First-principles data

Crystal, Symmetry, Case, Theory, Remark, Result
RuNiCuAl2, I4mm, "(100) surface, 8.9 Å film", HSE06 hybrid DFT, doubtful: it includes the strain energy of another functional's geometry, surface energy 2.38 J/m²
(0001)-oriented PtPd₃Bi₈ surface, R-3, slab thickness = 11.7 Å, HSE06 hybrid DFT, doubtful: it includes the strain energy of another functional's geometry, surface energy 0.70 J/m²
(100)-oriented BaMn₂PAs surface, I4mm, slab thickness = 3.8 Å, DFT (PBEsol), -, work function 4.09 eV
Y3ZnGa2, P-3m1, -, r2SCAN meta-GGA, -, energy of formation -0.60 eV per atom